Calculated properties

DFT-r2SCAN gives the point defect Ir$_{i}$ in zinc-blende AsGa (charge -1, atom: Ga with 1 Ir at 2.38 Å and 4 As at 2.38 to 2.79 Å, 2.4 Å from the defect) a ground-state Bader charge of Ga of 0.65 e and a change in Ga Bader charge relative to the perfect crystal of -0.02 e.
DFT-r2SCAN predicts that cleavage fracture on (211) planes in OSr in Fm$\bar{3}$m (strontium and oxygen in the top layer of each fracture surface, split between planes spaced 1.05 Å apart) (remark: on a k-mesh that may miss the band edges) has a computed bandgap at a rigid opening displacement of 1.05 Å of 2.54 eV, a computed bandgap at a rigid opening displacement of 1.4 Å of 1.82 eV, a computed bandgap at a rigid opening displacement of 1.9 Å of 1.03 eV, a computed bandgap at a rigid opening displacement of 2.6 Å of 0.33 eV and a computed bandgap at a rigid opening displacement of 3.6 Å of 0.00 eV.
DFT-r2SCAN predicts that C on N's site next to a vacancy of B in BN in F-43m (charge 0, C3v symmetry, atom: the defect's C, with 3 B as neighbours) has a largest eigenvalue of the on-site force-constant matrix (all other atoms held fixed) of 42.4 eV/Å², an intermediate principal value of the onsite force-constant tensor Φ$_{ii}$ (all other atoms clamped) of 41.9 eV/Å² and a smallest eigenvalue of the on-site force-constant matrix with all other atoms held fixed of 14.9 eV/Å².
B3LYP-D4/C-PCM gives the third transition state in the aqueous cleavage of the Ge-N bond of GeF3-NHGe(OH)3 (a cluster model of the oxidised surface of a nitride of Ge) by F⁻ (3 further explicit waters, etchant at 1 mol/L, associative path; at this point: 3 H transfers) a r(Ge–N_leaving) of 1.944 Å and a magnitude of the imaginary frequency ν‡ of 552 1/cm.
r2SCAN molecular dynamics predicts that the recoil ejection of Al from the surface of clean Al(100) surface (0 K, 1.27 nm² cell, one trajectory: Al kicked outward along the normal with 12.36 eV, 12 Al-Al bonds to the surface, 2.03 Å below the topmost atom) has an Al rise (t = 51.96 fs) of 3.58 Å, an Al rise (t = 60.12 fs) of 4.02 Å, an Al rise (t = 70.64 fs) of 4.56 Å, an Al rise (t = 80.14 fs) of 5.01 Å, an Al rise (t = 92.55 fs) of 5.54 Å and an Al rise (t = 106.24 fs) of 6.08 Å.
DFT-r2SCAN gives an O atom (bonded to 3 Ga; 3.01 Å from the defect) (the higher in shift of 2 such) at an O vacancy holding one H (charge -1; as H on metal; the missing O was bonded to 3 Ga; nearest metals Ga at 1.7 Å, Ga at 1.7 Å, Ga at 2.0 Å, Ga at 3.3 Å and Ga at 3.3 Å) in Ga$_{2}$O$_{3}$ in the amorphous phase (remark: not checked against measurements; a learned potential made the glass; metals trap two of the electrons; without the cell's charged background, about 0.2 eV higher per unit of positive charge; with the core hole its sign may differ) an O 1s binding energy shift in the initial-state approximation, relative to the O mean in the pristine film of -0.31 eV and a defect-induced initial-state shift in the O 1s binding energy of the same atom of -0.39 eV.
CCSD(T)//ωB97X-D3(BJ) gives e + ZrF$_{4}$(AsH$_{3}$) → F + ZrF$_{3}$(AsH$_{3}$)+ + 2e (dissociative ionization, gas phase) (remark: not checked against measurements) a thermodynamic threshold (T = 0 K) of 13.00 eV.
HSE06 (relaxed in HSE06) gives an O vacancy in amorphous In-Ga oxide (In:Ga = 1:2) (180-atom sample no. 4) (remark: a learned potential made the glass; not checked against measurements; the RPA puts such levels lower in energy) an E$_{CBM}$ − ε(+2/0), each charge state in its own ground-state site of -0.24 eV.
rev-vdW-DF2 predicts that the band of the bend of NH bonded to Ga and Si (the lower in wavenumber of 2 such; one mode per cell) at the reacting site after the step N-H* + SiMe3(NMe2) → N-SiMe3* + HNMe2 on (NH$_{2}$ + H)/GaN(10$\bar{1}$0) at full coverage (one NH$_{2}$ atop each surface Ga, one H atop each surface N) (cell area 1.0 nm²) (remark: the product may have lower forms) has a harm. freq. of 629 1/cm.
DFT-r2SCAN predicts that an O atom (bonded to 2 In and 2 Zn; 3.68 Å from the defect) at an O vacancy holding two H (charge 0; as two H on metals; the missing O was bonded to 3 In; nearest metals In at 1.9 Å, In at 2.3 Å, In at 2.4 Å, Zn at 3.2 Å and Zn at 3.3 Å) in In-Zn-O in the amorphous phase (In:Zn at. ratio 1:1) (remark: not checked against measurements; a learned potential made the glass; includes a lasting rearrangement of the glass; with the core hole its sign may differ) has an O 1s binding energy shift in the initial-state approximation, relative to the O mean in the pristine film of 0.16 eV and a defect-induced initial-state shift in the O 1s binding energy of the same atom of -0.03 eV.
DFT-r2SCAN predicts that a freestanding [100]-oriented nanowire, 0.63 nm in diameter, of AlCu$_{3}$ in Pmmn (a shorter than b, 11 atoms per repeat, as Al$_{3}$Cu$_{8}$, 300 K, current along the wire) (remark: not checked against measurements) has a ballistic conductance at -0.2 eV relative to the Fermi level of 3.95 G₀, a ballistic conductance at -0.1 eV relative to the Fermi level of 3.95 G₀, a ballistic conductance at +0.1 eV relative to the Fermi level of 4.92 G₀ and a ballistic conductance at +0.2 eV relative to the Fermi level of 4.46 G₀.
DFT-HSE06 predicts that an O vacancy with 2 N in place of 2 O beside it near the interface of amorphous Al2O3 on β-Ga2O3(-201) (1.1 Å into the amorphous Al2O3 from interface 1) (remark: one site in one model) has a net spin polarization N↑ − N↓ in charge state -1 of 1 μ_B and a Hirshfeld spin population of the most spin-polarized atom, Al, charge state -1 of 0.35 μ_B.